Calculated properties

At the HSE06 + one-dimensional multiphonon theory level, ruthenium in an interstitial position (Ruᵢ) in monoclinic HfO₂ (net spin 1 μB at charge +3 and 2 μB at charge +2) (remark: a lower electronic state was found; the spin is unsure; from an extrapolated curve; other routes probably dominate; such values missed their lab check badly, and real capture can be far faster) shows an electron-capture cross section of the +3 charge state at room temperature, direct multiphonon process of 2.8e-22 cm², an electron-capture cross section of the +3 charge state at 150 K, direct multiphonon process of 5.4e-23 cm², an electron-capture cross section of the +3 charge state at 450 K, direct multiphonon process of 1.4e-21 cm², an electron capture coefficient Cn at room temperature by direct multiphonon capture, initial charge state +3 of 2.6e-15 cm³/s and an activation energy of the electron capture cross-section near 300 K, charge state +3 of 0.09 eV.

At the r2SCAN+rVV10 level, the reaction Si-H* + BCl3 → Si-BCl2* + HCl (ligand exchange on a hydrogen-ended surface) on H-passivated Si(111) with a single H on every outermost Si atom (1.15 nm² cell) (remark: not checked against measurements) shows a pre-reaction adsorption energy (negative = energetically favorable) of -0.24 eV, an overall reaction energy ΔE (isolated reactants → isolated products) of 0.62 eV, a relative energy of the adsorbed product state before desorption (separated reactants = 0) of 0.48 eV and a gaseous product desorption energy of 0.14 eV.

At the PBEsol + Boltzmann transport level, D022-TiGa3 (I4/mmm) (remark: the same calculation in r2SCAN missed its lab check) shows a ρph along the a axis at 295 K of 11.1 μΩ cm, a ρc(295 K), phonon-limited of 12.4 μΩ cm and an orientationally averaged phonon-limited resistivity at 295 K of 11.5 μΩ cm.

According to DD-PBE0, an O vacancy in amorphous Ga-Zn oxide (Ga:Zn = 2:1) (168-atom sample no. 4) (remark: a learned potential made the glass; not checked against measurements) has a long-range migration barrier from the lowest-energy site, charge state +2 of 1.43 eV.